First-principles data

[r2SCAN meta-GGA] intermetallic Sc8Co3Au3Cu2 (I4/mmm, tetragonal) (remark: doubtful: it includes the strain energy of another functional's geometry): energy of mixing ΔE_mix (reference states: Sc4Au3Cu and Sc4Co3Cu, both in space group P4/mmm) = 81.26 meV/atom